Calculated properties

1. clean a-InGaZnO₄ slab, surface Zn atom (bonded to 3 O, and to N of the adsorbate; 1.5 Å below the adsorbate-free surface's top heavy atom) beside intact adsorbed SiH3(NMe2), coverage = 0.86/nm2: PBEsol ΔSCF on r2SCAN+rVV10 geometries (remark: its lab check passed, but had no case like this; one small patch, and a learned potential made the glass; its calibration, in a metal, may not carry over; at best metastable, as a reacted form is lower) Zn 2p3/2 core-level binding energy (CLBE, from the surface's pre-adsorption vacuum level, aligned to one measured peak) 1027.18 eV